DFT results

BeC4K2O8 (Pnma, orthorhombic) by r²SCAN with spin–orbit coupling => spin-orbit-induced spin splitting in the valence band 0.00 meV, valence-band spin-splitting coefficient α 0.00 eV Å, conduction band spin-splitting energy 0.00 meV, conduction-band spin-splitting coefficient α 0.00 eV Å
barium phosphide BaP3 (P21/c, monoclinic) by r²SCAN+rVV10 => n(Ba 5p) per atom summed over filled states 6.0, normalized first moment of the occupied Ba 5p projected density of states about the VBM -13.19 eV, n(P 3p) per atom summed over filled states 3.8, normalized first moment of the occupied P 3p projected density of states about the VBM -3.37 eV
intermetallic DyRhIn5 (P4/mmm, tetragonal) by r²SCAN => stiffness coefficient c11 141 GPa, stiffness coefficient c12 41.8 GPa, stiffness coefficient c13 55.4 GPa, stiffness coefficient c33 136 GPa, stiffness coefficient c44 37.8 GPa, stiffness coefficient c66 34.1 GPa
intermetallic Ti6Pd5Au (Immm, orthorhombic) by r²SCAN => magnetization M 0.0 μB/atom
intermetallic Hf5Cu3 (P4/mmm, tetragonal) by r²SCAN => net spin moment with SOC 0.29 μB per formula unit
magnesium iron aluminum oxide Mg30FeAlO32 (P4/mmm, tetragonal) by r²SCAN+U => shear modulus μ 128 GPa, Young's modulus E 305 GPa, Poisson ratio 0.20, crystal density 3.70 g/cc, B 167 GPa, elastic anisotropy index Aᵁ 0.14
intermetallic Rh8Ir2Pt (C2/m, monoclinic) by r²SCAN => DOS at the Fermi level (SOC included) 1.16 per eV per atom, cohesive energy E_c including the spin-orbit interaction 5.49 eV per atom
calcium titanium iridium germanide Ca2TiIr3Ge4 (P-4m2, tetragonal) by r²SCAN => ε_2 at 0.5 eV excluding the intraband (Drude) term 52, ε_2 at 0.75 eV excluding the intraband (Drude) term 33, ε_2 at 1 eV excluding the intraband (Drude) term 32, ε_2 at 1.25 eV excluding the intraband (Drude) term 25, ε_2 at 1.5 eV excluding the intraband (Drude) term 20, ε_2 at 2 eV excluding the intraband (Drude) term 18